Relaxed structures from a DFT study of Re on Mg's site in MgO (Fm-3m)

They can include metastable forms, forms that only their symmetry keeps from distorting, and reference structures, such as a clean host or a free molecule. Many lattices were held, and may come from another functional. Learned potentials proposed many of the starting structures, and made any amorphous part.

A supercell with the defect (79 Mg, 80 O and 1 Re atoms, charge +1, net moment 2 μB), relaxed in HSE06:
160
Lattice="4.2038 8.4076 -8.4076 8.4076 8.4076 4.2038 8.4076 -8.4076 4.2038" pbc="T T T"
Mg 4.204 8.384 -8.366
Mg 4.203 6.301 -6.299
O 6.303 6.308 -6.308
Mg 8.401 6.31 -6.306
Mg 6.308 8.407 -6.299
O 8.407 2.102 -4.206
Mg 10.492 2.102 -4.187
O 12.611 2.101 -4.173
Mg 4.21 4.204 -4.207
O 6.306 4.204 -4.204
Mg 8.402 4.204 -4.202
O 10.518 4.197 -4.213
Mg 12.611 4.227 -4.162
O 4.202 6.303 -4.201
Mg 6.306 6.306 -4.204
O 8.41 6.303 -4.207
Mg 10.507 6.309 -4.202
O 6.306 8.407 -4.203
Mg 8.408 8.406 -4.209
O 10.51 8.406 -4.206
O 8.408 10.51 -4.209
Mg 10.513 10.509 -4.209
O 10.51 12.613 -4.206
Mg 6.31 -0.002 -2.101
O 8.41 -0.001 -2.103
Mg 10.505 0 -2.095
O 12.61 0.002 -2.098
O 2.133 2.102 -2.101
Mg 4.236 2.102 -2.1
O 6.311 2.102 -2.101
Mg 8.405 2.102 -2.098
O 10.511 2.102 -2.1
Mg 12.61 2.102 -2.07
O 14.711 2.102 -2.101
O 4.208 4.202 -2.101
Mg 6.31 4.206 -2.101
O 8.41 4.205 -2.102
Mg 10.505 4.204 -2.095
O 12.611 4.202 -2.098
Mg 14.717 4.204 -2.096
O 6.309 6.308 -2.1
Mg 8.408 6.301 -2.109
O 10.51 6.306 -2.102
Mg 12.611 6.31 -2.095
O 14.71 6.303 -2.104
Mg 16.808 6.301 -2.103
Mg 6.303 8.407 -2.108
O 8.408 8.41 -2.106
Mg 10.514 8.408 -2.109
O 12.609 8.406 -2.102
Mg 14.708 8.405 -2.103
Mg 8.409 10.509 -2.134
O 10.508 10.51 -2.104
Mg 12.614 10.509 -2.106
O 14.708 10.51 -2.103
Mg 16.784 10.51 -2.103
Mg 10.514 12.612 -2.108
O 12.609 12.613 -2.102
Mg 14.709 12.614 -2.103
O 10.501 -4.21 0.008
Mg 6.304 -2.098 -0.003
O 8.408 -2.109 0.008
Mg 10.512 -2.099 -0.002
O 2.093 0.006 -0.009
Mg 4.211 0 0.004
O 6.308 -0.002 0
Mg 8.408 0.004 -0.001
O 10.509 -0.002 0.002
Mg 12.611 -0.002 0.005
Mg 2.119 2.102 0.017
O 4.206 2.102 -0.001
Mg 6.311 2.102 0.003
O 8.408 2.102 0
Mg 10.506 2.102 0.005
O 12.61 2.102 0.005
Mg 14.713 2.102 0
Mg 4.211 4.204 0.004
O 6.308 4.206 0.001
Mg 8.408 4.2 0
O 10.509 4.206 0.002
Mg 12.61 4.206 0.005
O 14.713 4.204 0
Mg 16.816 4.206 -0.005
Mg 6.304 6.302 -0.003
O 8.409 6.313 0.008
Mg 10.512 6.302 -0.002
O 12.609 6.308 0.003
Mg 14.713 6.306 0
O 16.817 6.308 -0.004
Mg 18.914 6.302 0.002
Mg 8.408 8.385 -0.043
O 10.501 8.414 0.008
Mg 12.618 8.407 -0.003
O 14.713 8.407 0
Mg 16.809 8.408 0.003
O 18.926 8.414 -0.009
Mg 10.527 10.51 -0.017
O 12.612 10.51 0.002
Mg 14.713 10.509 0
Mg 6.263 -4.18 2.101
O 8.408 -4.244 2.101
Mg 10.552 -4.181 2.102
O 6.314 -2.109 2.101
Mg 8.407 -2.07 2.102
O 10.501 -2.109 2.102
Mg 12.618 -2.097 2.103
O 4.203 -0.001 2.099
Mg 6.305 0.004 2.101
O 8.408 0.001 2.102
Mg 10.51 0.004 2.102
O 12.612 -0.001 2.105
Mg 4.208 2.102 2.104
O 6.306 2.102 2.101
Mg 8.408 2.102 2.102
O 10.509 2.102 2.102
Mg 12.607 2.102 2.1
O 14.715 2.102 2.101
O 4.203 4.205 2.099
Mg 6.305 4.2 2.101
O 8.408 4.202 2.102
Mg 10.51 4.2 2.102
O 12.612 4.205 2.104
Mg 14.711 4.204 2.096
O 16.817 4.202 2.097
O 6.314 6.313 2.101
Mg 8.408 6.273 2.102
O 10.501 6.313 2.103
Mg 12.618 6.301 2.103
O 14.716 6.304 2.104
Mg 16.816 6.31 2.095
O 18.917 6.306 2.102
O 8.407 8.448 2.103
Mg 10.552 8.384 2.102
O 12.616 8.409 2.103
O 10.501 -4.211 4.195
O 8.407 -2.109 4.196
Mg 10.511 -2.098 4.206
O 12.611 -2.102 4.204
Mg 8.407 0.004 4.204
O 10.507 -0.002 4.203
Mg 12.605 0 4.2
O 14.722 0.007 4.212
O 8.407 2.102 4.203
Mg 10.504 2.102 4.2
O 12.609 2.102 4.205
Mg 14.697 2.102 4.186
O 16.816 2.102 4.173
Mg 8.407 4.2 4.204
O 10.507 4.206 4.203
Mg 12.604 4.204 4.2
O 14.722 4.197 4.212
Mg 16.816 4.227 4.161
O 8.407 6.313 4.196
Mg 10.511 6.302 4.206
O 12.611 6.306 4.204
O 12.607 0.002 6.304
Mg 14.671 -0.024 6.305
O 14.682 2.102 6.305
Re 16.815 2.102 6.306
O 12.607 4.202 6.304
